With DFT (r2SCAN), we obtain for CuInZrS<sub>3</sub> (P2<sub>1</sub>/m, monoclinic) a stiffness coefficient c<sub>46</sub> of 5.1 GPa.
Calculations on Ni<sub>2</sub>VS<sub>4</sub> (Imma, orthorhombic) with DFT (r2SCAN) yield a stiffness coefficient c<sub>11</sub> of 154 GPa, a stiffness coefficient c<sub>12</sub> of 45.5 GPa, a stiffness coefficient c<sub>13</sub> of 43.8 GPa, a stiffness coefficient c<sub>22</sub> of 162 GPa, a stiffness coefficient c<sub>23</sub> of 70.8 GPa and a stiffness coefficient c<sub>33</sub> of 145 GPa.
With r²SCAN+rVV10, we obtain for IrSb<sub>3</sub>S<sub>6</sub> (P2<sub>1</sub>/m, monoclinic) a stiffness coefficient c<sub>11</sub> of 64.6 GPa, a stiffness coefficient c<sub>12</sub> of 18.3 GPa, a stiffness coefficient c<sub>13</sub> of 22.2 GPa, a stiffness coefficient c<sub>22</sub> of 134 GPa, a stiffness coefficient c<sub>23</sub> of 30.1 GPa and a stiffness coefficient c<sub>33</sub> of 38.1 GPa.
With r²SCAN+rVV10, we obtain for Hf2TeS6 (C2/m) a stiffness coefficient c<sub>44</sub> of 29.5 GPa, a stiffness coefficient c<sub>55</sub> of 36.7 GPa, a stiffness coefficient c<sub>66</sub> of 28.2 GPa, a stiffness coefficient c<sub>15</sub> of 22.7 GPa, a stiffness coefficient c<sub>25</sub> of 9.3 GPa and a stiffness coefficient c<sub>35</sub> of 30.4 GPa.
With DFT (r2SCAN), we obtain for Cs2NaVO4 (P21/m) a stiffness coefficient c<sub>46</sub> of -2.4 GPa.
With DFT (r2SCAN), we obtain for HfFe<sub>3</sub>B<sub>2</sub> (P6/mmm, hexagonal) a stiffness coefficient c<sub>11</sub> of 445 GPa, a stiffness coefficient c<sub>12</sub> of 144 GPa, a stiffness coefficient c<sub>13</sub> of 157 GPa, a stiffness coefficient c<sub>33</sub> of 320 GPa and a stiffness coefficient c<sub>44</sub> of 131 GPa.
With r²SCAN+U, we obtain for Ca3Co2O7 (Cc) a stiffness coefficient c<sub>46</sub> of -0.9 GPa.
With DFT (r2SCAN), we obtain for ordered MnCo<sub>2</sub>Ge<sub>0.25</sub>Si<sub>0.75</sub> (R-3m, rhombohedral) a stiffness coefficient c<sub>11</sub> of 421 GPa, a stiffness coefficient c<sub>12</sub> of 150 GPa, a stiffness coefficient c<sub>13</sub> of 123 GPa, a stiffness coefficient c<sub>33</sub> of 447 GPa, a stiffness coefficient c<sub>44</sub> of 109 GPa and a stiffness coefficient c<sub>14</sub> of 37.9 GPa.